DFT results

CaCu₂O₂ (I4₁/amd); harmonic phonons in HSE06 (as a correction to r2SCAN's); HSE06 hybrid-functional frequency of the top Gamma-point mode excluding the LO shift 627 cm⁻¹; wavenumber of the largest imaginary mode at the HSE06 level (written as negative, 0 if absent) -107 cm⁻¹; HSE06 frequency of the softest zone-centre optic mode (negative when imaginary) 16 cm⁻¹; minimum HSE06 phonon frequency at q-points that double the primitive cell (imaginary shown as negative) -106.9 cm⁻¹; phonon ω_max (HSE06) 679 cm⁻¹
VO₂(B) (C2/m); HSE06, harmonic; HSE06 hybrid-functional frequency of the top Gamma-point mode excluding the LO shift 966 cm⁻¹; wavenumber of the largest imaginary mode at the HSE06 level (written as negative, 0 if absent) -257 cm⁻¹; HSE06 frequency of the softest zone-centre optic mode (negative when imaginary) -257 cm⁻¹; phonon ω_min over cell-doubling q (HSE06, < 0 if imaginary) -254 cm⁻¹; phonon ω_max (HSE06) 1069 cm⁻¹ [observed: VO2 (low-temperature phase, P21/c): highest zone-centre phonon 710 cm⁻¹ (infrared-active, E perpendicular to a_m, infrared spectroscopy)]
double perovskite NaLaMgWO₆ (C2/m); harmonic phonons in HSE06 (as a correction to r2SCAN's); HSE06 hybrid-functional frequency of the top Gamma-point mode excluding the LO shift 896 cm⁻¹; wavenumber of the largest imaginary mode at the HSE06 level (written as negative, 0 if absent) -53 cm⁻¹; HSE06 frequency of the softest zone-centre optic mode (negative when imaginary) -53 cm⁻¹; phonon ω_min over cell-doubling q (HSE06, < 0 if imaginary) -41 cm⁻¹; phonon ω_max (HSE06) 922 cm⁻¹
K₃V₃O₈ (P3̄m1); harmonic phonons in HSE06 (with PBEsol+U's Born charges); HSE06 hybrid-functional frequency of the top Gamma-point mode excluding the LO shift 996 cm⁻¹; wavenumber of the largest imaginary mode at the HSE06 level (written as negative, 0 if absent) -28 cm⁻¹; HSE06 frequency of the softest zone-centre optic mode (negative when imaginary) 47 cm⁻¹; phonon ω_min over cell-doubling q (HSE06, < 0 if imaginary) -28 cm⁻¹; phonon ω_max (HSE06) 1033 cm⁻¹